Simulation summary

We ran DFT (LDA) on a neutral Li interstitial in Sc2CrSbO8 in Cmmm (24-atom cell) and found that its cell spin magnetic moment is 3 μB and its maximum site-projected spin moment is 1.446 μB.
We ran DFT-r2SCAN on a neutral Ba vacancy in BaTiO3 in Amm2, No. 38 (30 atoms/cell) and found that its cell spin magnetic moment is 2 μB and its maximum site-projected spin moment is 0.404 μB.
We ran DFT-r2SCAN on a neutral Sr vacancy in ordered SrZr0.5Ti0.5O3 in C2/m, No. 12 (30 atoms/cell) and found that its cell spin magnetic moment is 2 μB and its maximum site-projected spin moment is 0.224 μB.
We ran DFT-PBEsol on Re substituting for Si in alpha-quartz SiO2 in P3221 (1 in 9) and found that its cell spin magnetic moment is 1 μB.
When a neutral As vacancy (next to 1 B and 3 Ga) in GaBAs2 in P3m1, No. 156 (36 atoms/cell) is calculated with HISS (remark: doubtful), the cell spin magnetic moment is 1 μB.
We ran DFT-PBEsol on Nb incorporated on the Sc sublattice in ScRhZn4 in F-43m, No. 216 (substitution level 1/4) and found that its cell spin magnetic moment is 2 μB and its maximum site-projected spin moment is 1.046 μB.
We ran DFT-PBEsol on a neutral In vacancy in InGaAl4Sb6 in Pm, No. 6 (48 atoms/cell) (remark: doubtful) and found that its cell spin magnetic moment is 0.203 μB and its maximum site-projected spin moment is 0.038 μB.
When Zn incorporated on the Fe sublattice in FeF3 in I4_1/amd, No. 141 (substitution level 1/8) is calculated with DFT-PBEsol (remark: doubtful: the moment doesn't fit the electron count, so bands are partly filled on this k-mesh), the cell spin magnetic moment is 4.698 μB and the maximum site-projected spin moment is 3.953 μB.
We ran AM05 on In incorporated on the Sr sublattice in tetragonal SrMoO4 (substitution level 1/4) and found that its cell spin magnetic moment is 0.959 μB and its maximum site-projected spin moment is 0.393 μB.
We ran GAM on Ta incorporated on the vanadium sublattice in Mg2VNi9 in P4/mmm, No. 123 (substitution level 1/4) and found that its cell spin magnetic moment is 7.394 μB and its maximum site-projected spin moment is 0.463 μB.
We ran TASK on Co incorporated on the Ti sublattice in cubic SrTiO3 (substitution level 1/8) and found that its cell spin magnetic moment is 5 μB and its maximum site-projected spin moment is 3.364 μB.
When neutral antisite Cr on the P sublattice (6-fold site) in MgCr6P4 in P-6m2, No. 187 (33 atoms/cell) is calculated with DFT-PBEsol (remark: doubtful), the cell spin magnetic moment is 4.225 μB.
We ran DFT-r2SCAN on a neutral Hf vacancy (16-fold site) in Hf3Cr2Mn7 in C2/m, No. 12 (36 atoms/cell) (remark: doubtful: the cell may not be fully relaxed) and found that its cell spin magnetic moment is 43.28 μB and its maximum site-projected spin moment is 3.471 μB.
When Ni incorporated on the Zn sublattice (site 1 of 2) in ordered Mg0.5Zn0.5Se in Cm, No. 8 (in-plane biaxial strain of +0.8%, (10-10) orientation (pseudocubic {211}), 1-in-8 substitution) is calculated with DFT-PBEsol, the cell spin magnetic moment is 2 μB and the maximum site-projected spin moment is 1.170 μB.
When Te incorporated on the Cl sublattice in Rb2GeCl4Br2 in I4/mmm, No. 139 (substitution level 1/16) is calculated with r2SCAN+rVV10, the cell spin magnetic moment is 1 μB and the maximum site-projected spin moment is 0.449 μB.
We ran DFT-PBEsol on Sn incorporated on the vanadium sublattice in FeVO4 in I-4m2, No. 119 (substitution level 1/4) (remark: doubtful) and found that its cell spin magnetic moment is 0.057 μB and its maximum site-projected spin moment is 3.282 μB.
When a neutral Rb vacancy in RbScF2Cl2 in P4/mmm, No. 123 (24 atoms/cell) is calculated with DFT-r2SCAN, the cell spin magnetic moment is 1 μB and the maximum site-projected spin moment is 0.110 μB.
When Cu incorporated on the Zn sublattice (next to 4 Se) in ordered ZnS0.25Se0.75 in P-4m2, No. 115 (substitution level 1/16) is calculated with DFT (LDA) (remark: doubtful), the cell spin magnetic moment is 0.334 μB and the maximum site-projected spin moment is 0.102 μB.
We ran DFT-PBEsol on a neutral Ge vacancy (site 3 of 3) in ordered TiPtGe0.75Si0.25 in R3m, No. 160 (36 atoms/cell) (remark: doubtful) and found that its cell spin magnetic moment is 0.444 μB and its maximum site-projected spin moment is 0.068 μB.
When N incorporated on the O sublattice (site 2 of 2) in a sheet of MoO2Cl2 (N doping level: 12.5%) is calculated with HLE16, the cell spin magnetic moment is 1 μB and the maximum site-projected spin moment is 0.635 μB.
When P incorporated on the S sublattice (site 2 of 2) in CsScS2 in R3m, No. 160 (substitution level 1/14) is calculated with r2SCAN+rVV10, the cell spin magnetic moment is 1 μB and the maximum site-projected spin moment is 0.488 μB.
We ran DFT (LDA) on a neutral I vacancy in K5PdO2I in P4/mmm, No. 123 (36 atoms/cell) (remark: doubtful) and found that its cell spin magnetic moment is 0.464 μB and its maximum site-projected spin moment is 0.030 μB.
When a neutral In vacancy in Sc2InN3 in P2/m (24-atom cell) is calculated with OFR2 (remark: doubtful: the moment doesn't fit the electron count, so bands are partly filled on this k-mesh), the cell spin magnetic moment is 2.772 μB and the maximum site-projected spin moment is 0.387 μB.
We ran DFT-r2SCAN on a neutral S vacancy in thiospinel Sc2MnS4 (28 atoms/cell) (remark: not the ground state; doubtful: the moment doesn't fit the electron count, so bands are partly filled on this k-mesh) and found that its cell spin magnetic moment is 18.36 μB and its maximum site-projected spin moment is 4.340 μB.
We ran OFR2 on C substituting for N (site 2 of 4) in InGa3Al2N6 in Pmm2 (1 in 12) (remark: doubtful: the moment doesn't fit the electron count, so bands are partly filled on this k-mesh) and found that its cell spin magnetic moment is 0.620 μB and its maximum site-projected spin moment is 0.133 μB.
We ran BEEF-vdW on a neutral Rb vacancy (5-fold site) in RbSO2H in C2/m, No. 12 (40 atoms/cell) and found that its cell spin magnetic moment is 0.986 μB and its maximum site-projected spin moment is 0.446 μB.
We ran optPBE-vdW on W incorporated on the Sn sublattice in Sn2TiO4 in P4_2/mbc, No. 135 (substitution level 1/8) (remark: doubtful: the moment doesn't fit the electron count, so bands are partly filled on this k-mesh) and found that its cell spin magnetic moment is 0.666 μB and its maximum site-projected spin moment is 0.262 μB.
When a neutral Cu vacancy in CuGaSiO4 in I2_12_12_1, No. 24 (28 atoms/cell) is calculated with MS-PBEl, the cell spin magnetic moment is 1 μB and the maximum site-projected spin moment is 0.310 μB.
We ran AM05 on Cd incorporated on the In sublattice (site 3 of 3) in ordered In0.5Al0.5P0.5Sb0.5 in Pmm2, No. 25 (substitution level 1/6) (remark: doubtful) and found that its cell spin magnetic moment is 0.019 μB and its maximum site-projected spin moment is 0.002 μB.
When a neutral Ru vacancy in RuRhCo in I4mm, No. 107 (27 atoms/cell) is calculated with DFT-r2SCAN (remark: doubtful), the cell spin magnetic moment is 21.39 μB.
When a neutral Sb vacancy (2-fold site) in ordered Cs0.5Rb0.5SbS2 in C2, No. 5 (32 atoms/cell) is calculated with r2SCAN+rVV10, the cell spin magnetic moment is 1 μB and the maximum site-projected spin moment is 0.088 μB.
When In substituting for Ti in Ti2SnO6 in P-31m (1 in 6) is calculated with DFT (LDA) (remark: doubtful: the k-mesh, or the interpolation on it, may be too coarse), the cell spin magnetic moment is 0.926 μB and the maximum site-projected spin moment is 0.078 μB.